Calculated properties

Task: estimate the binary-encounter-Bethe (BEB) theory on G0W0 levels//ωB97X-D3(BJ) result for gaseous HfCl2(OH)2 (name: dichlorodihydroxohafnium) (remark: not checked against measurements).
Answer: 12 eV total electron ionisation (EI) cross-section 0.101 Å², 15 eV total electron ionisation (EI) cross-section 2.01 Å², 20 eV total electron ionisation (EI) cross-section 5.45 Å², 30 eV total electron ionisation (EI) cross-section 10.1 Å², 50 eV total electron ionisation (EI) cross-section 13.9 Å² and 70 eV total electron ionisation (EI) cross-section 14.8 Å²

Q: What does r2SCAN+rVV10 give for polar orthorhombic (Pca21) ZrO2 with Ba on 6.25% of the cation sites and Nb on 12.5% of the cation sites (stress-free, one quasi-random Zr26Nb4Ba2O64 cell, uniform polarization reversal through the tetragonal structure)?
A: The average anion displacement during polarization switching, measured against the cations is 0.593 Å and the effective charge of an anion over its travel is -1.93 e.

Task: estimate the LAK on r2SCAN geometries result for an In atom (bonded to 6 O; 3.85 Å from the defect) at an O vacancy with one H 2.6 Å away (charge -1; as H on metal; the missing O was bonded to 3 In and 1 Ga; the metals nearest to the vacant site are In at 1.7 Å, Ga at 2.2 Å, In at 2.2 Å, Ga at 2.5 Å and Ga at 3.5 Å) in amorphous indium gallium oxide with an atomic In:Ga ratio of 2:1 (remark: such values missed their lab check, which had only other elements; a learned potential made the glass; metals trap two of the electrons, and in HSE06 such forms are almost never as stable as charge +1).
Answer: C_Q(¹¹⁵In) 117 MHz

Q: What does optB88-vdW on rev-vdW-DF2 geometries give for an ordered monolayer of the amine C6H7N (R-NH2 → RNH2*, R = phenyl) on unmodified titanium (0001) (coverage 4.49 molecules nm⁻², 2 per surface cell) (remark: not checked against measurements; r2SCAN+rVV10's magnetism here may be an artefact; noisy by about 0.05 eV)?
A: The work function Φ of the uncoated substrate is 4.58 eV.